Computed values

fluorinated β-Ga2O3 (010) surface with an F coverage of 11.6 nm⁻², reaction Ga* + 3 F* + 3 Al(CH3)3(g) → Ga vacancy + Ga(CH3)3(g) + 3 AlF(CH3)2(g) at a top Ga atom (originally bonded to 3 F and 2 O), surface area of 1.37 nm² per cell by rev-vdW-DF2//r2SCAN+rVV10 (remark: r2SCAN+rVV10 missed its lab check on which materials etch; the surface is metastable, as it has a lower form) => overall reaction energy per atom removed 0.51 eV
indium gallium zinc oxide (R3m), lithium-for-indium substitution, ordered host, 1×10²⁰ defects per cm³ in charge state -2, excluding free-carrier scattering by HSE06 (partly with r2SCAN force constants) + T-matrix and Boltzmann transport (remark: the same calculation in r2SCAN missed its lab check on dopants that give free carriers; the real, disordered material conducts heat much less well; rough, as an atom is too loosely held to be harmonic) => mean phonon-defect scattering rate from the mass change alone (0.5 THz) 0.012 ns⁻¹, mean phonon-defect scattering rate from the mass change alone (1 THz) 0.18 ns⁻¹, mean phonon-defect scattering rate from the mass change alone (1.5 THz) 0.87 ns⁻¹, mean phonon-defect scattering rate from the mass change alone (2 THz) 2.0 ns⁻¹, mean phonon-defect scattering rate from the mass change alone (3 THz) 12 ns⁻¹, mean phonon-defect scattering rate from the mass change alone (4 THz) 31 ns⁻¹
β-Si3N4(0001) with 6.0 OH and 6.0 NH per nm², etch step (*N)2(*NH)SiF + HCl(g) → (*N)(*NH)SiClF + *NH (HCl breaking the Si-N back bond (to *N)), 1.50 nm² cell by RPBE//r2SCAN+rVV10 (remark: not checked against measurements; the surface is metastable, as it has a lower form) => adsorption energy before reaction (negative if bound) 0.03 eV, reaction energy (from the separated reactants to the product) 1.71 eV, reaction energy (from the separated reactants to the product, at the best site found) 0.97 eV
CuLaGe2 (Cmcm), r²SCAN meta-GGA geometry, axes labelled b, a, c from longest to shortest by LAK => product ρλ of resistivity and mean free path (constant mean free path, along a) 20.3 ×10⁻¹⁶ Ω m², product ρλ of resistivity and mean free path (constant mean free path, along b) 40.4 ×10⁻¹⁶ Ω m², product ρλ of resistivity and mean free path (constant mean free path, along c) 23.5 ×10⁻¹⁶ Ω m², product ρλ of resistivity and mean free path (constant mean free path, from the conductivity's mean over directions) 25.7 ×10⁻¹⁶ Ω m²